DFT results

When amorphous Si78Al22 oxynitride with 50% N is calculated with r2SCAN meta-GGA (remark: a learned potential made the glass), the static dielectric constant is 7.61.
We ran r2SCAN meta-GGA on amorphous B78C13H9 at 2.095 g/cm³ (remark: a learned potential made the glass) and found that its static dielectric constant is 13.5.
We ran r2SCAN meta-GGA on melt-quenched amorphous SiTe (atomic ratio Si:Te = 21:79) (remark: a learned potential made the glass) and found that its static dielectric constant is 19.3.
When melt-quenched amorphous SiSeS (atomic ratio Si:Se:S = 5:58:37) is calculated with r2SCAN meta-GGA (remark: a learned potential made the glass), the static dielectric constant is 6.19.
When melt-quenched amorphous Hf–Lu–O (22.1 at.% Hf, 13.5 at.% Lu and 64.4 at.% O) is calculated with r2SCAN meta-GGA (remark: a learned potential made the glass), the static dielectric constant is 17.2.
When melt-quenched amorphous Hf–Al–O–N (34.5 at.% Hf, 4.7 at.% Al, 30.4 at.% O and 30.4 at.% N) is calculated with r2SCAN meta-GGA (remark: a learned potential made the glass), the static dielectric constant is 22.4.
We ran r2SCAN meta-GGA on melt-quenched amorphous BN (atomic ratio B:N = 59:41, density 2.335 g/cm³) (remark: a learned potential made the glass) and found that its static dielectric constant is 7.66.
When melt-quenched amorphous Si–B–O (31.4 at.% Si, 2.4 at.% B and 66.3 at.% O) is calculated with r2SCAN meta-GGA (remark: a learned potential made the glass), the static dielectric constant is 3.69.
When amorphous Ge46S49Te5 is calculated with r2SCAN meta-GGA (remark: a learned potential made the glass), the static dielectric constant is 14.0.
We ran r2SCAN meta-GGA on melt-quenched amorphous Si–B–O (23.6 at.% Si, 11.6 at.% B and 64.7 at.% O) (remark: a learned potential made the glass) and found that its static dielectric constant is 3.59.
When amorphous Zn51W20Si19Ge10 oxide is calculated with r2SCAN meta-GGA (remark: a learned potential made the glass), the static dielectric constant is 9.76.
When amorphous Si oxynitride with 43% N is calculated with r2SCAN meta-GGA (remark: a learned potential made the glass), the static dielectric constant is 5.69.
We ran r2SCAN meta-GGA on melt-quenched amorphous AsSeS (atomic ratio As:Se:S = 19:37:44) (remark: a learned potential made the glass) and found that its static dielectric constant is 7.41.
We ran r2SCAN meta-GGA on amorphous La39Zr32Ti18Hf11 oxide (remark: a learned potential made the glass) and found that its static dielectric constant is 23.9.
We ran r2SCAN meta-GGA on amorphous Si56La30Ti14 oxide (remark: a learned potential made the glass) and found that its static dielectric constant is 12.4.
When amorphous Si71Al29 oxynitride with 40% N is calculated with r2SCAN meta-GGA (remark: a learned potential made the glass), the static dielectric constant is 6.40.